Simulation summary

compound & case & theory & remark & result \\
\hline
thermal ALD of CuAl2 on Al-terminated θ-CuAl2(001) from Cu(hfac)2, then Al(CH3)2Cl, then H2 & doses: 10 Pa for 2 s then 100 Pa for 10 s then 100 Pa for 10 s, with 5 s purges, hfac: hexafluoroacetylacetonate & a mean-field microkinetic model on optB88-vdW//rev-vdW-DF2 (worse than guessing on published processes) & this model missed its lab check; the precursor already loosens a ligand as it lands; the model has no sink for the precursor's carbon, so any that stays limits growth; saturation is unsure, as dense layers rebuild the surface; growth, with solid C favoured; the co-reactant alone keeps depositing its own metal & net growth per cycle (GPC) of Al at 400 °C 1.4 atoms/nm²; net growth per cycle (GPC) of Cu at 400 °C 0.64 atoms/nm² \\
thermal ALD of Al3Ta on Al-terminated Al3Ta(110) from Ta((CH3)3CN)(N(CH3)2)3, then Al(CH3)2Cl, then H2 & doses: 10 Pa for 2 s then 100 Pa for 10 s then 100 Pa for 10 s, with 5 s purges & a mean-field microkinetic model on RPBE//rev-vdW-DF2 (worse than guessing on published processes) & this model missed its lab check; growth from the precursor alone may be false; the model has no sink for the precursor's carbon, so any that stays limits growth; no growth of Al3Ta; that may be false, as this functional puts deposition too far uphill & net growth per cycle (GPC) of Al at 100 °C 0.00 atoms/nm²; net growth per cycle (GPC) of Ta at 100 °C 0.00 atoms/nm²; net growth per cycle (GPC) of Al at 200 °C 0.00 atoms/nm²; net growth per cycle (GPC) of Ta at 200 °C 0.00 atoms/nm² \\
thermal ALD of RhAl on Al/Rh-terminated RhAl(110) from [RhCl(PF3)2]2, then AlH3(N(CH3)3) & doses: 10 Pa for 2 s then 100 Pa for 10 s, with 5 s purges & a mean-field microkinetic model on r2SCAN+rVV10//rev-vdW-DF2 (worse than guessing on published processes) & this model missed its lab check; growth from the precursor alone may be false; unlimited, CVD-like growth from an endless supply of gas, off the film's composition, with solid Rh2P favoured; the amount may depend on the film's assumed reach; the co-reactant alone keeps depositing its own metal & net growth per cycle (GPC) of Al at 400 °C 470000 atoms/nm²; net growth per cycle (GPC) of Rh at 400 °C 57 atoms/nm² \\
thermal ALD of TiAl on Al-terminated γ-TiAl(110) from TiI4, then Al(N(CH3)2)3, then H2 & doses: 10 Pa for 2 s then 100 Pa for 10 s then 100 Pa for 10 s, with 5 s purges & a mean-field microkinetic model on optB88-vdW//rev-vdW-DF2 (worse than guessing on published processes) & this model missed its lab check; saturation is unsure, as dense layers rebuild the surface; no growth of TiAl, with solid TiC favoured; that may be false, as this functional puts deposition too far uphill; not yet steady & net growth per cycle (GPC) of Al at 100 °C -0.0082 atoms/nm²; net growth per cycle (GPC) of Ti at 100 °C 0.0062 atoms/nm²; net growth per cycle (GPC) of Al at 400 °C -0.018 atoms/nm²; net growth per cycle (GPC) of Ti at 400 °C 0.00 atoms/nm² \\
thermal ALD of RuAl on Al-terminated RuAl(100) from Ru(chd)(CO)3, then Al(CH3)3, then H2 & doses: 10 Pa for 2 s then 100 Pa for 10 s then 100 Pa for 10 s, with 5 s purges, chd: 1,3-cyclohexadiene & a mean-field microkinetic model on optB88-vdW//rev-vdW-DF2 (worse than guessing on published processes) & this model missed its lab check; growth from the precursor alone may be false; the model has no sink for the precursor's carbon, so any that stays limits growth; no growth of RuAl, with solid Al2O3 favoured; that may be false, as this functional puts deposition too far uphill; not yet steady & net growth per cycle (GPC) of Al at 200 °C 0.013 atoms/nm²; net growth per cycle (GPC) of Ru at 200 °C 0.00 atoms/nm²; net growth per cycle (GPC) of Al at 300 °C 0.031 atoms/nm²; net growth per cycle (GPC) of Ru at 300 °C 0.00 atoms/nm² \\
thermal ALD cycle Ti(C$_6$H$_6$)$_2$ → purge → AlH(CH$_3$)$_2$ → purge for Al$_3$Ti on the Al-terminated (110) surface of Al$_3$Ti & doses: 10 Pa for 2 s then 100 Pa for 10 s, with 5 s purges & a mean-field microkinetic model on optB88-vdW//rev-vdW-DF2 (worse than guessing on published processes) & this model missed its lab check; the model has no sink for the precursor's carbon, so any that stays limits growth; the cycles deposit an excess of the co-reactant's metal, with solid C favoured; the co-reactant alone keeps depositing its own metal & net growth per cycle (GPC) of Al at 300 °C 290000 atoms/nm²; net growth per cycle (GPC) of Ti at 300 °C 0.00 atoms/nm²; net growth per cycle (GPC) of Al at 400 °C 6600 atoms/nm²; net growth per cycle (GPC) of Ti at 400 °C 0.00 atoms/nm² \\
thermal ALD of Al3Sc on Al/Sc-terminated Al3Sc(111) from Sc(MeCp)3, then Al(C2H5)3 & doses: 10 Pa for 2 s then 100 Pa for 10 s, with 5 s purges & a mean-field microkinetic model on rev-vdW-DF2 (worse than guessing on published processes) & this model missed its lab check; growth from the precursor alone may be false; the precursor already loosens a ligand as it lands; the model has no sink for the precursor's carbon, so any that stays limits growth; the cycles deposit an excess of the co-reactant's metal, with solid C favoured; the co-reactant alone keeps depositing its own metal & net growth per cycle (GPC) of Al at 400 °C 11 atoms/nm²; net growth per cycle (GPC) of Sc at 400 °C 0.00 atoms/nm² \\
IrAl-on-IrAl(110) thermal ALD (Al/Ir-terminated starting surface, IrCl(CO)$_3$ pulse then AlH(CH$_3$)$_2$ pulse) & doses: 10 Pa for 2 s then 100 Pa for 10 s, with 5 s purges & a mean-field microkinetic model on RPBE//rev-vdW-DF2 (worse than guessing on published processes) & this model missed its lab check; growth from the precursor alone may be false; the model has no sink for the precursor's carbon, so any that stays limits growth; saturation is unsure, as dense layers rebuild the surface; self-limited growth, off the film's composition, with solid C favoured; not yet steady & net growth per cycle (GPC) of Al at 100 °C 0.00 atoms/nm²; net growth per cycle (GPC) of Ir at 100 °C 0.18 atoms/nm² \\
thermal ALD of CoAl on Al/Co-terminated CoAl(110) from Co(EtCp)2, then Al(CH3)2Cl, then H2 & doses: 10 Pa for 2 s then 100 Pa for 10 s then 100 Pa for 10 s, with 5 s purges & a mean-field microkinetic model on r2SCAN+rVV10//rev-vdW-DF2 (worse than guessing on published processes) & this model missed its lab check; the model has no sink for the precursor's carbon, so any that stays limits growth; the slab's lower magnetic state isn't used; self-limited growth & net growth per cycle (GPC) of Al at 400 °C 0.42 atoms/nm²; net growth per cycle (GPC) of Co at 400 °C 0.41 atoms/nm² \\
thermal ALD of NiAl on Al/Ni-terminated NiAl(110) from Ni(acac)2, then Al(C2H5)3 & doses: 10 Pa for 2 s then 100 Pa for 10 s, with 5 s purges, acac: acetylacetonate & a mean-field microkinetic model on rev-vdW-DF2 (worse than guessing on published processes) & this model missed its lab check; the model has no sink for the precursor's carbon, so any that stays limits growth; the cycles deposit an excess of the co-reactant's metal, with solid Al2O3 favoured; the co-reactant alone keeps depositing its own metal & net growth per cycle (GPC) of Al at 400 °C 1.0 atoms/nm²; net growth per cycle (GPC) of Ni at 400 °C 0.00 atoms/nm² \\